PBEsol gives Cr_Cu in tetragonal SrCuO2 (1/8 substitution) (remark: doubtful) an energy of substitution of -1.80 eV.
r2SCAN predicts that Hg_Al (7-fold site) in Sr3Au2Al7 (C2/m) (1/21 substitution) has an energy of substitution of 0.14 eV.